Computed values

RPBE run on C at the Σ75 (3 -4 0)/(2 -11 10) 52.2° asymmetric GB in CsCl-type NiAl, lowest-lying configuration found, 1.63 solute atoms nm⁻² (remark: not checked against measurements; the solute changed the boundary's structure) finished: mean segregation energy per solute atom (segregated state minus most stable site in bulk NiAl) = -1.66 eV
r²SCAN+rVV10 run on clean (110) facet of W, full inhibitor layer of hexafluoroacetylacetone (enol) (bound by Hhfac → C5HO2F6* + ½ H2), 1.48 nm² supercell, coverage of 2.0 molecules/nm² (remark: this method missed its lab check on layers' densities and losses) finished: average ΔE of reaction per molecule = -4.30 eV, ΔE_rxn for re-adsorbing the most weakly bound molecule = -4.28 eV
B3LYP-D4/C-PCM run on second reaction intermediate of Ge-O bond breaking in the wet etching of GeO2 by aqueous HF2⁻ (cluster model Ge(OH)2F-OGe(OH)3), 3 further explicit waters, etchant at 1 mol/L, associative path; at this point: adduct finished: length of the Ge–O bond to the leaving group = 1.904 Å
r²SCAN+rVV10 run on non-crystalline HfO2 with 6.7 surface OH groups per square nanometer, reaction [C4H4N]* + HfCp(NMe2)3 → NMe2* + [C4H4N]Hf(C5H5)(NMe2)2 (HfCp(NMe2)3 = (cyclopentadienyl)tris(dimethylamido)hafnium) at a full inhibitor layer of pyrrole (bound by pyrrole + OH* → C4H4N* + H2O; 3.3 per nm²), slab cell with a surface area of 1.19 nm² (remark: not checked against measurements; an unconfirmed saddle; one patch of a glass that a learned potential made) finished: ETS relative to the separated reactants = 0.29 eV, ΔE‡ (from the adsorbed state) = 1.31 eV
r²SCAN-D4//ωB97X-D3(BJ) run on gas-phase dissociation SiMe(NEt2) → SiMe + NEt2 (remark: not checked against measurements) finished: bond dissociation energy at 0 K = 3.72 eV
PBE0-D3(BJ)//ωB97X-D3(BJ) run on gas-phase dissociative electron attachment e⁻ + SnH2Ph → SnHPh + H⁻ (remark: not checked against measurements) finished: thermochemical reaction threshold ΔE(0 K) = 1.32 eV
ωB97X-D3(BJ) run on the gas-phase addition WO2Cl2 + H2 → W(OH)2Cl2 finished: atomic charge of W in the first reactant from Hirshfeld population analysis = 0.78 e, H-H bond length (reacting bond, second reactant) = 0.76 Å, order of the reacting hydrogen-hydrogen bond in the second reactant from Mayer analysis = 1.00
HSE06 hybrid DFT run on polar orthorhombic (Pca21) HfO2 with Nd on 6.25% of the cation sites and compensating vacancies on 1.56% of the O sites, stress-free, one quasi-random Hf30Nd2O63 cell, single domain, axis 1 the long one and 3 along the polarization as counted from fluorite (remark: not checked against measurements) finished: d33 = -1.9 pm/V, d31 = -4.1 pm/V, d32 = -1.7 pm/V, d15 = -4.6 pm/V, d24 = 5.3 pm/V, film piezoelectric modulus d33,f under substrate clamping, along c = -3.57 pm/V
ωB97X-D3(BJ) run on pre-reactive complex for gas-phase ligand exchange between SiH2I2 and AlH3 to form SiH3I and AlH2I, spin-zero state finished: distance between the Si and I atoms whose bond is broken in the reaction = 2.45 Å, Mayer bond order for the silicon–iodine bond that undergoes cleavage in the reaction = 1.03, distance between the Al and H atoms whose bond is broken in the reaction = 1.60 Å, Mayer bond order for the aluminum–hydrogen bond that undergoes cleavage in the reaction = 0.86, Si–H distance (bond formed in the reaction) = 2.65 Å, Mayer bond order of the new Si–H bond made by the reaction = 0.08
B2GP-PLYP-D3(BJ)//ωB97X-D3(BJ) run on H-loss channel forming OCH2CF3⁻ in DEA to gaseous CF3CH2OH, parent molecule: 2,2,2-trifluoroethanol (remark: not checked against measurements) finished: thermochemical reaction threshold ΔE(0 K) = 1.95 eV
HSE06-D3(BJ)//r²SCAN+rVV10 run on fluorinated bixbyite In2O3(111) with 3.4 F/nm², reaction InI* + F* + HI(g) → InI2* + HF(g) at a top In atom (originally bonded to 3 O and 3 F), A = 1.78 nm² per surface cell (remark: not checked against measurements; a state may be metastable) finished: reaction energy of the ligand's uptake = -0.75 eV
transition-state theory on r²SCAN+rVV10 run on NH2/NH-terminated amorphous Si3N4 (4.3 NH2/nm², 4.3 NH/nm²), MoCl5 adsorbed on a full inhibitor layer of butylamine (bound by BuNH2 → C4H11N*; 1.7 per nm²), less one molecule per cell,, surface cell area 1.16 nm², p = 10 Pa (remark: not checked against measurements; a better pose may have been missed; one patch of a glass that a learned potential made; the slab has a lower form; with estimated vibrations) finished: log₁₀ of the equilibrium fractional surface coverage of the undissociated molecule at 400 °C, reactions excluded = -1.1